Relaxed structures from a DFT study of the O vacancy at the threading screw (c-type) dislocation in ZnO (P63mc)

They can include metastable forms and reference structures, such as a clean host or a free molecule. Learned potentials proposed many of the starting structures, and made any amorphous part.

The defect in the dipole's cell (O335Zn336, charge +1, net moment 1 μB), relaxed in r2SCAN:
671
Lattice="17.7143 -19.567 2.6031 20.9673 19.567 -2.603 0 0 10.4225" pbc="T T T"
O 27.651 12.095 -1.49
O 18.027 12.143 -1.349
O 24.45 12.11 -1.286
O 16.437 14.923 -1.289
O 21.231 12.127 -1.231
O 22.854 14.933 -1.057
O 19.624 14.951 -1.058
Zn 14.747 10.284 -1.04
Zn 16.39 7.51 -0.855
Zn 27.701 10.214 -0.924
Zn 26.092 7.416 -0.811
Zn 17.997 10.265 -0.767
Zn 16.373 13.025 -0.791
O 21.306 17.74 -0.766
Zn 22.853 7.437 -0.666
Zn 19.606 7.457 -0.678
Zn 21.231 10.24 -0.664
Zn 24.474 10.225 -0.72
Zn 26.097 13.02 -0.695
Zn 24.477 4.633 -0.6
Zn 17.983 4.671 -0.603
Zn 19.612 13.04 -0.584
Zn 22.858 13.024 -0.565
Zn 21.222 4.665 -0.52
Zn 17.98 15.823 -0.41
Zn 21.246 15.816 -0.336
O 35.702 1.873 -0.159
O 5.145 4.653 -0.102
Zn 1.913 0.886 0.146
Zn 5.141 0.879 0.116
O 8.315 4.789 0.083
Zn 14.561 -0.886 0.155
Zn 8.333 0.841 0.189
Zn 37.365 0.891 0.246
O 9.775 2.14 0.168
O 34.101 4.687 0.243
O 32.507 2.006 0.257
O 10 7.486 0.409
Zn 34.124 0.882 0.459
Zn 6.749 3.666 0.503
O 31.23 -0.612 0.636
O 11.653 4.674 0.594
O 11.602 10.297 0.563
Zn 11.545 1.553 0.742
O 30.829 4.618 0.701
O 31.003 -4.557 0.751
Zn 13.111 -3.597 0.835
Zn 29.25 -3.628 0.842
Zn 8.293 6.594 0.848
O 13.219 7.503 0.784
Zn 27.635 -6.489 0.902
Zn 9.84 3.935 0.921
O 29.239 7.42 0.89
O 14.807 10.324 0.943
O 8.284 -4.637 1.091
O 29.189 1.85 1.066
O 13.447 2.016 1.062
Zn 32.588 3.792 1.07
O 27.639 4.611 1.127
O 14.836 4.724 1.125
O 16.425 7.506 1.125
O 27.633 10.218 1.058
Zn 11.557 -6.52 1.231
O 9.968 -1.724 1.207
Zn 31.021 1.259 1.225
Zn 11.546 6.55 1.21
O 26.036 7.415 1.171
O 18.018 10.309 1.214
O 16.402 13.138 1.196
Zn 30.843 -6.451 1.35
Zn 30.915 6.492 1.332
O 22.831 7.434 1.316
O 19.612 7.458 1.303
O 21.224 10.268 1.317
O 24.436 10.253 1.262
O 26.04 13.072 1.289
Zn 9.948 -9.352 1.373
O 5.11 -4.638 1.422
O 17.99 4.633 1.379
O 24.445 4.594 1.382
Zn 13.139 9.367 1.391
O 19.615 13.099 1.398
O 22.83 13.075 1.416
Zn 9.972 -3.703 1.505
O 26.091 1.755 1.545
O 21.212 4.625 1.462
Zn 29.302 9.286 1.528
Zn 8.35 -6.534 1.61
O 6.734 -1.829 1.591
O 16.346 1.785 1.638
Zn 29.315 3.741 1.631
Zn 13.152 3.846 1.643
Zn 14.756 6.611 1.65
Zn 14.723 12.176 1.593
O 17.981 15.912 1.586
O 21.219 15.886 1.648
O 19.581 1.817 1.702
O 22.832 1.806 1.685
Zn 27.692 6.5 1.697
Zn 16.359 9.377 1.723
Zn 27.667 12.056 1.749
O 3.539 -1.83 1.774
O 35.88 -1.814 1.821
Zn 26.065 9.284 1.795
Zn 32.483 -3.86 1.927
O 32.949 -1.974 1.903
Zn 17.968 6.538 1.894
Zn 24.456 6.497 1.916
Zn 19.59 9.334 1.905
Zn 22.836 9.311 1.925
Zn 24.457 12.101 1.95
Zn 17.966 12.15 1.901
Zn 6.769 -3.759 2.015
O 27.729 -1.071 2.039
O 17.892 -0.986 2.042
O 21.16 -0.974 2.011
O 24.421 -0.983 2.017
Zn 16.333 3.736 1.975
Zn 26.092 3.699 1.969
Zn 21.211 6.529 1.987
Zn 21.215 12.115 2.003
Zn 16.333 14.92 2.02
O 1.915 0.969 2.131
O 5.165 0.974 2.106
Zn 19.578 3.744 2.142
Zn 22.831 3.732 2.136
Zn 3.524 -3.755 2.205
O 14.533 -1.045 2.189
Zn 27.768 0.937 2.176
O 8.382 1.01 2.193
O 37.35 0.976 2.232
Zn 19.59 14.914 2.16
Zn 22.841 14.894 2.175
O 19.552 -3.757 2.317
O 22.81 -3.761 2.317
Zn 8.277 -0.927 2.282
Zn 11.059 -0.629 2.254
Zn 14.626 0.963 2.262
O 26.06 -3.771 2.445
Zn 17.952 0.953 2.417
Zn 21.202 0.957 2.426
Zn 24.467 0.962 2.382
O 34.093 0.975 2.45
O 19.612 -14.918 2.465
O 21.19 -6.533 2.517
O 16.3 -3.758 2.465
Zn 1.954 -0.959 2.549
Zn 5.161 -0.967 2.467
Zn 31.38 -1.04 2.534
O 6.774 3.76 2.495
Zn 21.247 17.674 2.485
O 16.36 -14.917 2.585
O 17.977 -12.136 2.642
O 21.22 -12.121 2.601
O 19.584 -9.331 2.624
O 17.949 -6.537 2.58
O 24.443 -6.533 2.616
Zn 37.457 -0.957 2.618
O 24.434 -12.069 2.713
O 16.348 -9.35 2.745
O 22.817 -9.308 2.651
Zn 19.529 -1.832 2.743
Zn 22.775 -1.835 2.733
Zn 34.397 -0.949 2.706
O 11.559 1.129 2.688
O 14.737 -12.121 2.828
O 26.076 -9.317 2.84
O 14.711 -6.586 2.795
O 13.061 -3.806 2.825
O 29.297 -3.785 2.833
Zn 16.263 -1.809 2.813
Zn 26.016 -1.828 2.779
Zn 3.545 1.827 2.839
O 8.364 6.586 2.826
O 27.685 -6.544 2.879
Zn 6.75 1.828 2.922
O 9.967 3.864 2.873
Zn 21.234 -15.892 3.014
O 13.1 -9.341 3.014
Zn 21.173 -4.627 3.012
O 32.476 3.648 3.045
Zn 18.009 -15.885 3.062
O 11.489 -12.142 3.143
Zn 17.949 -4.628 3.083
Zn 24.4 -4.625 3.094
Zn 35.774 1.831 3.05
Zn 5.126 4.637 3.12
Zn 14.785 -15.883 3.246
Zn 19.612 -13.085 3.196
Zn 22.826 -13.081 3.229
Zn 19.58 -7.446 3.2
Zn 22.792 -7.428 3.223
O 11.482 -6.53 3.213
Zn 29.092 -1.892 3.213
O 30.916 0.772 3.183
Zn 9.837 1.933 3.218
O 11.613 6.525 3.193
Zn 16.389 -13.081 3.312
Zn 17.993 -10.277 3.297
Zn 21.202 -10.262 3.253
Zn 16.38 -7.47 3.331
O 30.917 -6.434 3.338
Zn 14.758 -4.685 3.291
Zn 27.589 -4.648 3.333
O 30.852 6.422 3.314
Zn 24.405 -10.221 3.367
O 9.881 -9.34 3.354
Zn 26.009 -7.439 3.404
Zn 13.175 -1.946 3.39
Zn 8.272 4.699 3.388
O 13.215 9.336 3.372
Zn 14.774 -10.264 3.49
O 9.76 -3.849 3.475
Zn 32.604 1.749 3.542
Zn 34.157 4.598 3.507
O 29.245 9.247 3.51
Zn 13.184 -13.051 3.577
Zn 27.647 -10.215 3.63
Zn 13.159 -7.469 3.634
O 8.248 -6.567 3.593
O 29.276 3.527 3.603
O 13.151 3.606 3.613
O 14.795 6.491 3.625
Zn 9.937 7.476 3.628
O 14.805 12.179 3.574
O 27.657 6.408 3.678
O 16.403 9.336 3.702
O 27.627 12.068 3.73
Zn 11.554 -10.28 3.795
Zn 29.241 -7.403 3.755
Zn 11.536 -4.644 3.804
Zn 11.489 4.667 3.848
O 26.035 9.255 3.776
Zn 11.546 10.3 3.795
O 32.495 -3.644 3.921
O 26.046 3.635 3.949
Zn 30.943 4.559 3.93
O 17.998 6.494 3.873
O 24.433 6.462 3.896
O 19.598 9.333 3.885
O 22.823 9.304 3.905
O 24.436 12.114 3.931
O 17.967 12.197 3.883
Zn 9.945 -7.481 4.005
Zn 30.781 -4.598 3.974
O 6.68 -3.661 4.007
O 11.335 -1.37 3.965
O 16.374 3.663 3.953
O 21.211 6.5 3.966
Zn 13.13 7.476 4.031
O 21.205 12.144 3.984
O 16.288 15.1 4.003
O 19.59 3.692 4.12
O 22.817 3.683 4.114
Zn 29.318 7.382 4.126
O 19.567 14.99 4.147
O 3.468 -3.687 4.187
O 27.673 0.814 4.153
Zn 14.747 10.298 4.169
O 22.826 14.948 4.159
Zn 9.553 -2.154 4.343
O 8.181 -0.793 4.264
O 14.616 0.843 4.263
Zn 12.787 1.744 4.33
Zn 29.475 1.658 4.303
Zn 14.696 4.637 4.316
Zn 27.692 10.187 4.299
Zn 8.274 -4.783 4.376
O 5.072 -0.884 4.447
O 17.933 0.897 4.394
O 21.188 0.904 4.405
O 24.437 0.891 4.36
Zn 27.744 4.557 4.356
Zn 26.095 7.391 4.406
Zn 16.352 7.471 4.351
Zn 17.965 10.294 4.44
Zn 16.314 13.139 4.419
O 1.872 -0.896 4.529
Zn 22.844 7.44 4.546
Zn 19.584 7.465 4.53
Zn 24.467 10.224 4.494
Zn 21.216 10.251 4.548
Zn 26.086 13.027 4.519
O 21.205 17.759 4.464
Zn 5.11 -4.673 4.649
O 37.325 -0.897 4.597
Zn 24.471 4.629 4.611
Zn 17.94 4.661 4.61
Zn 22.842 13.033 4.648
Zn 19.585 13.067 4.624
O 19.553 -1.882 4.724
O 22.788 -1.888 4.711
O 34.105 -0.873 4.653
Zn 21.203 4.665 4.688
O 16.324 -1.884 4.802
O 26.038 -1.897 4.756
Zn 26.112 1.848 4.772
O 3.538 1.872 4.82
Zn 16.24 1.869 4.767
Zn 17.938 15.863 4.826
Zn 6.692 -1.884 4.921
Zn 32.498 -1.948 4.882
O 6.832 1.867 4.907
Zn 19.551 1.887 4.921
Zn 22.818 1.88 4.913
Zn 21.213 15.826 4.882
O 17.989 -15.816 5.044
O 21.239 -15.819 4.996
O 21.19 -4.656 4.993
Zn 3.496 -1.895 5.021
O 35.669 1.86 5.036
O 17.938 -4.663 5.064
O 24.458 -4.651 5.077
O 29.319 -1.87 5.119
Zn 35.733 -1.911 5.124
O 10.153 1.895 5.149
O 5.165 4.645 5.103
O 14.738 -15.823 5.23
O 19.605 -13.039 5.175
O 22.847 -13.025 5.211
O 21.213 -10.237 5.233
O 19.577 -7.452 5.18
O 22.828 -7.433 5.202
Zn 21.168 -0.892 5.233
Zn 24.4 -0.893 5.21
Zn 27.648 -0.868 5.23
O 16.351 -13.046 5.293
O 17.976 -10.268 5.276
O 24.455 -10.213 5.346
O 16.36 -7.511 5.31
O 14.77 -4.794 5.271
O 27.717 -4.66 5.317
Zn 17.945 -0.885 5.261
Zn 5.173 0.888 5.334
O 26.085 -7.44 5.383
O 13.315 -2.142 5.364
Zn 14.759 -0.845 5.374
Zn 1.916 0.898 5.363
Zn 8.508 0.886 5.401
O 8.42 4.668 5.358
Zn 18.033 -17.731 5.496
O 14.716 -10.277 5.472
Zn 19.568 -3.681 5.55
Zn 22.803 -3.682 5.548
Zn 37.351 0.894 5.451
O 32.341 1.706 5.523
O 34.033 4.585 5.484
O 13.107 -13.086 5.558
O 27.718 -10.215 5.611
O 13.085 -7.492 5.618
O 10.016 7.473 5.608
Zn 19.627 -14.937 5.699
O 29.354 -7.401 5.739
Zn 21.19 -6.483 5.75
Zn 16.339 -3.67 5.676
Zn 26.048 -3.665 5.677
Zn 34.131 0.849 5.688
Zn 6.762 3.668 5.736
Zn 16.401 -14.941 5.815
Zn 21.215 -12.116 5.833
O 11.486 -10.308 5.776
Zn 17.97 -6.493 5.807
Zn 24.424 -6.482 5.841
O 11.432 -4.675 5.802
O 11.643 4.67 5.821
O 11.612 10.289 5.775
Zn 18.001 -12.141 5.876
Zn 19.592 -9.305 5.856
Zn 22.806 -9.285 5.889
O 30.833 4.563 5.905
Zn 24.409 -12.085 5.96
Zn 16.384 -9.356 5.985
O 9.867 -7.502 5.989
Zn 14.792 -6.596 6.048
O 31 -4.562 5.976
Zn 29.275 -3.639 5.971
Zn 11.546 -1.541 5.951
Zn 8.347 6.511 6.044
O 13.21 7.483 6.008
Zn 14.773 -12.151 6.067
Zn 26.037 -9.294 6.073
Zn 27.646 -6.483 6.101
Zn 13.247 -3.938 6.114
Zn 9.972 3.603 6.064
O 29.254 7.401 6.104
Zn 13.15 -9.357 6.246
Zn 32.51 3.571 6.237
O 14.81 10.323 6.151
O 9.642 -2.014 6.287
O 29.373 1.574 6.292
O 27.694 4.532 6.337
O 14.814 4.645 6.29
O 16.41 7.487 6.329
O 27.655 10.243 6.277
Zn 11.551 -12.178 6.375
Zn 11.54 -6.552 6.418
O 8.252 -4.72 6.352
O 13.137 1.735 6.397
Zn 11.535 6.521 6.447
O 26.066 7.401 6.386
O 18.009 10.32 6.419
O 16.393 13.181 6.399
Zn 30.915 6.431 6.545
O 22.84 7.438 6.526
O 19.611 7.469 6.511
O 24.452 10.25 6.473
O 21.229 10.273 6.527
O 26.06 13.079 6.498
Zn 9.945 -9.372 6.587
Zn 30.85 -6.421 6.596
O 5.093 -4.627 6.63
Zn 31.101 0.507 6.563
O 17.989 4.645 6.594
O 24.46 4.598 6.595
Zn 13.149 9.352 6.6
O 19.62 13.108 6.602
O 22.843 13.073 6.626
Zn 29.364 3.539 6.738
Zn 13.125 3.712 6.707
O 21.216 4.636 6.67
Zn 29.309 9.271 6.737
O 32.201 -1.423 6.753
O 16.372 1.832 6.764
O 26.105 1.762 6.764
Zn 14.747 6.539 6.822
Zn 14.743 12.171 6.803
O 18.009 15.932 6.8
Zn 8.333 -6.611 6.863
Zn 9.94 -3.843 6.861
O 6.745 -1.783 6.893
O 19.583 1.83 6.903
O 22.828 1.82 6.895
Zn 27.717 6.439 6.886
Zn 16.359 9.36 6.923
O 21.237 15.879 6.859
O 3.502 -1.817 7.002
Zn 26.089 9.282 6.998
Zn 27.711 12.1 6.954
Zn 32.319 -3.486 7.069
O 35.609 -1.747 7.095
Zn 24.468 6.505 7.124
Zn 17.968 6.55 7.101
Zn 19.587 9.348 7.108
Zn 22.844 9.318 7.133
Zn 17.959 12.171 7.093
Zn 6.758 -3.738 7.217
O 17.914 -0.972 7.25
O 21.142 -0.965 7.215
O 24.335 -0.97 7.192
O 27.483 -1.032 7.212
Zn 26.106 3.701 7.182
Zn 16.334 3.761 7.196
Zn 21.213 6.54 7.193
Zn 21.219 12.123 7.21
Zn 24.478 12.104 7.155
Zn 16.312 14.995 7.15
Zn 27.781 0.922 7.348
O 1.902 0.973 7.344
O 5.179 0.987 7.318
Zn 22.836 3.744 7.343
Zn 19.583 3.754 7.345
Zn 3.508 -3.748 7.424
O 14.711 -1.001 7.374
Zn 12.028 0.658 7.449
O 8.54 1.044 7.434
O 37.31 0.989 7.43
Zn 19.6 14.918 7.384
Zn 22.865 14.895 7.384
O 17.982 -17.695 7.477
O 19.563 -3.757 7.533
O 22.816 -3.762 7.532
Zn 8.474 -0.968 7.505
Zn 14.826 0.935 7.464
Zn 17.96 0.968 7.611
Zn 21.2 0.965 7.63
Zn 24.464 0.967 7.571
O 19.611 -14.923 7.679
O 21.196 -6.544 7.729
O 16.316 -3.761 7.668
O 26.088 -3.769 7.677
Zn 5.143 -0.954 7.69
O 34.026 1.027 7.669
O 6.782 3.758 7.715
Zn 21.277 17.678 7.675
O 16.339 -14.932 7.797
O 21.227 -12.132 7.813
O 19.584 -9.342 7.836
O 17.951 -6.552 7.79
O 24.448 -6.548 7.822
Zn 1.891 -0.958 7.758
Zn 33.927 -0.947 7.812
Zn 37.298 -0.949 7.803
O 17.97 -12.147 7.855
O 24.47 -12.122 7.935
O 22.831 -9.33 7.867
O 11.54 -1.104 7.883
O 14.707 -12.159 8.046
O 16.338 -9.368 7.963
O 14.727 -6.586 8.026
O 29.308 -3.937 7.992
Zn 19.533 -1.831 7.964
Zn 22.727 -1.837 7.953
Zn 25.83 -1.837 8.027
Zn 3.545 1.829 8.042
O 8.375 6.591 8.02
O 26.077 -9.345 8.05
O 27.678 -6.603 8.082
O 13.124 -3.859 8.067
Zn 28.598 -2.211 8.098
Zn 16.34 -1.829 8.09
Zn 6.814 1.809 8.071
O 10.021 3.813 8.052
Zn 21.242 -15.887 8.226
O 13.093 -9.352 8.225
Zn 21.18 -4.638 8.223
O 32.446 3.693 8.214
Zn 18.002 -15.884 8.277
Zn 17.964 -4.643 8.283
Zn 24.404 -4.643 8.293
Zn 35.73 1.812 8.282
Zn 5.134 4.628 8.341
Zn 19.611 -13.088 8.41
Zn 22.833 -13.091 8.446
O 11.475 -12.165 8.354
Zn 19.585 -7.457 8.412
Zn 22.798 -7.446 8.433
O 11.481 -6.521 8.401
Zn 13.256 -1.927 8.396
O 11.606 6.536 8.428
Zn 14.772 -15.905 8.477
Zn 16.378 -13.092 8.526
Zn 17.992 -10.287 8.513
Zn 21.205 -10.271 8.465
O 30.786 0.825 8.514
Zn 8.326 4.691 8.525
O 30.857 6.457 8.528
Zn 24.417 -10.264 8.578
O 9.884 -9.333 8.567
Zn 16.391 -7.49 8.556
Zn 25.998 -7.474 8.619
O 30.938 -6.409 8.585
Zn 14.819 -4.697 8.576
Zn 27.582 -4.743 8.579
Zn 9.903 1.949 8.614
O 13.209 9.347 8.58
Zn 14.759 -10.293 8.702
Zn 32.535 1.81 8.724
O 29.246 3.647 8.733
O 13.325 3.858 8.677
Zn 34.136 4.609 8.683
O 29.251 9.267 8.717
Zn 13.148 -13.122 8.779
Zn 27.657 -10.233 8.838
Zn 13.156 -7.476 8.835
O 8.301 -6.484 8.838
O 9.948 -3.594 8.831
O 14.84 6.575 8.804
Zn 9.93 7.478 8.848
O 14.81 12.161 8.783
O 27.65 6.447 8.869
O 16.418 9.358 8.904
Zn 11.547 -10.301 9.006
Zn 29.265 -7.409 8.961
Zn 11.55 4.647 9.018
O 26.046 9.274 8.978
Zn 11.537 10.295 9.004
Zn 11.606 -4.664 9.054
O 32.504 -3.395 9.071
Zn 30.941 4.598 9.132
O 18.014 6.5 9.084
O 24.442 6.463 9.104
O 19.622 9.314 9.09
O 22.837 9.297 9.113
Zn 9.963 -7.476 9.236
Zn 30.86 -4.545 9.175
O 6.722 -3.662 9.195
O 11.748 1.384 9.168
O 26.056 3.631 9.167
O 16.407 3.663 9.187
O 21.226 6.493 9.173
Zn 13.142 7.484 9.222
O 19.616 3.687 9.326
O 22.83 3.679 9.323
Zn 29.314 7.405 9.329
O 3.502 -3.693 9.402
O 14.899 0.797 9.447
O 27.664 0.781 9.359
Zn 8.407 -4.632 9.539
O 8.493 -0.846 9.503
Zn 30.287 -0.694 9.46
Zn 29.268 1.903 9.509
Zn 13.531 2.159 9.539
Zn 10.339 -1.738 9.56
O 18.014 0.882 9.592
O 21.214 0.891 9.612
O 24.437 0.875 9.556
Zn 27.714 4.623 9.566
Zn 14.817 4.784 9.572
O 1.922 -0.906 9.734
O 5.171 -0.9 9.666
O 37.38 -0.875 9.776
O 34.148 -0.815 9.799
Zn 5.161 -4.662 9.86
O 19.519 -1.883 9.945
O 22.765 -1.892 9.932
O 29.059 -2.026 9.972
Zn 6.869 -1.87 10.014
O 25.973 -1.904 9.995
Zn 26.094 1.842 9.981
O 3.523 1.87 10.023
O 16.235 -1.87 10.075
O 6.76 1.877 10.06
Zn 16.401 1.882 10.087
Zn 19.602 1.89 10.142
Zn 22.832 1.879 10.123
O 21.241 -15.815 10.205
O 21.173 -4.659 10.202
Zn 3.563 -1.893 10.214
O 17.984 -15.82 10.255
O 17.908 -4.658 10.266
O 24.439 -4.666 10.273
O 12.91 -1.896 10.329
Zn 35.762 -1.856 10.265
O 19.6 -13.037 10.387
O 22.846 -13.032 10.425
O 21.206 -10.239 10.443
O 19.562 -7.448 10.391
O 22.817 -7.436 10.411
Zn 32.637 -1.869 10.372
O 14.733 -15.83 10.452
O 16.35 -13.045 10.503
O 17.962 -10.253 10.489
O 16.321 -7.465 10.532
O 14.659 -4.668 10.547
Zn 17.897 -0.888 10.481
Zn 21.14 -0.896 10.453
Zn 24.348 -0.878 10.466
Zn 27.541 -0.868 10.498
O 24.451 -10.216 10.554
O 26.075 -7.438 10.598
O 27.719 -4.656 10.551
Zn 18.005 -17.74 10.704
O 14.715 -10.265 10.68
O 13.109 -13.068 10.756
O 27.71 -10.216 10.821
O 13.074 -7.476 10.815
Zn 19.549 -3.687 10.76
Zn 22.789 -3.693 10.759
Zn 19.623 -14.939 10.908
O 29.336 -7.408 10.944
Zn 16.32 -3.67 10.908
Zn 26.021 -3.689 10.889
Zn 16.396 -14.943 11.027
Zn 21.214 -12.12 11.045
O 11.49 -10.29 10.986
Zn 17.958 -6.485 11.023
Zn 21.18 -6.486 10.961
O 11.444 -4.668 11.028
Zn 17.996 -12.131 11.086
Zn 19.587 -9.303 11.068
Zn 22.801 -9.29 11.096
Zn 24.41 -6.486 11.059
Zn 24.417 -12.095 11.158
Zn 16.369 -9.323 11.19
O 9.883 -7.479 11.213
Zn 14.74 -6.51 11.241
Zn 14.773 -12.141 11.269
Zn 26.03 -9.296 11.283
Zn 13.154 -9.335 11.454
Zn 11.561 -12.159 11.581
O 17.992 -17.693 12.685
